In2Ga5P7 (R3m) / PET-OMat-S+D3(BJ) (machine-learned potential) / min. optical phonon freq. at Γ (imag. as negative) 36.24 1/cm
Nb2CoAl3 (R-3m) / MACE-MPA-0 (machine-learned potential) / min. optical phonon freq. at Γ (imag. as negative) 113.1 1/cm
Hf2WSi2Ge (Cmmm) / PET-MAD-S 1.6 (machine-learned potential) / min. optical phonon freq. at Γ (imag. as negative) 45.22 1/cm
Hf2Zr4MnSn2 (Amm2, no. 38) / MACE-MPA-0 (machine-learned potential) (remark: doubtful: it relaxed to a cell whose proportions differ from the given one's by over 8%) / min. optical phonon freq. at Γ (imag. as negative) 54.26 1/cm
ScPtCu2 (P4/mmm, no. 123) / DFT (PBEsol) / min. optical phonon freq. at Γ (imag. as negative) 127.8 1/cm
DyCu2Sn2 (I4/mmm, no. 139) / PET-OMat-S (machine-learned potential) / min. optical phonon freq. at Γ (imag. as negative) -29.20 1/cm
Na6H4ClF (C2/m, no. 12) / DFT (PBEsol) / min. optical phonon freq. at Γ (imag. as negative) 82.08 1/cm / mean electronic dielectric constant ε∞ 2.861 / directionally averaged long-wavelength refractive index 1.691
Ni2AuAgIn2 (Amm2, no. 38) / MACE-MPA-0 (machine-learned potential) / min. optical phonon freq. at Γ (imag. as negative) 41.87 1/cm
C16H6S6 (C2/c, no. 15), at 3 GPa / r²SCAN+D3(BJ) / min. optical phonon freq. at Γ (imag. as negative) 42.88 1/cm
indium(I) bromide (Cmcm, no. 63), -4.5% biaxial strain in the (010) plane, other dimensions held / DFT (PBEsol) / min. optical phonon freq. at Γ (imag. as negative) 27.05 1/cm
In2Sn (Fm-3m, no. 225) / PET-OMat-S (machine-learned potential) / min. optical phonon freq. at Γ (imag. as negative) 81.25 1/cm
CaIn2GeO6 (R-3) / DFT (PBEsol) / min. optical phonon freq. at Γ (imag. as negative) 121.7 1/cm / mean electronic dielectric constant ε∞ 3.915 / directionally averaged long-wavelength refractive index 1.979 / refractive index difference ne − no -0.237
CaNiSn (P4/nmm, no. 129) / DFT (PBEsol) / min. optical phonon freq. at Γ (imag. as negative) 22.62 1/cm
MgCo2Sn (P4/mmm, no. 123) / DFT (LDA) / min. optical phonon freq. at Γ (imag. as negative) 136.3 1/cm
Rb2Sc2Bi2Se (I4/mmm, no. 139) / PET-OMat-S (machine-learned potential) / min. optical phonon freq. at Γ (imag. as negative) 44.32 1/cm
Be2HgSSe2 (Cmc2_1, no. 36) / SevenNet-l3i5 (machine-learned potential) / min. optical phonon freq. at Γ (imag. as negative) 39.51 1/cm
ordered Ta0.5Nb0.5Zn3 (P4/mmm, no. 123) / DFT (PBEsol) / min. optical phonon freq. at Γ (imag. as negative) 117.7 1/cm
C7H6N4S (P-1, no. 2) / PET-OMat-S+D3(BJ) (machine-learned potential) / min. optical phonon freq. at Γ (imag. as negative) 37.23 1/cm
CuSF (C2/m, no. 12) / rVV10 / min. optical phonon freq. at Γ (imag. as negative) -58.18 1/cm
Ag2BiGaSe4 (C2/m) / PET-OMat-S (machine-learned potential) / min. optical phonon freq. at Γ (imag. as negative) 48.95 1/cm
Mg2Zn3S4Se (I-4m2, no. 119) / PET-OMat-S (machine-learned potential) / min. optical phonon freq. at Γ (imag. as negative) 56.29 1/cm
ZrVS2 (Pmma) / SevenNet-l3i5 (machine-learned potential) / min. optical phonon freq. at Γ (imag. as negative) -91.98 1/cm
L10 NiFe (P4/mmm), +0.75% uniaxial strain along [110] / CHGNet 0.3.0 (machine-learned potential) / min. optical phonon freq. at Γ (imag. as negative) 127.9 1/cm
Ni5SnAs2 (Immm) / MACE-MPA-0 (machine-learned potential) / min. optical phonon freq. at Γ (imag. as negative) 64.61 1/cm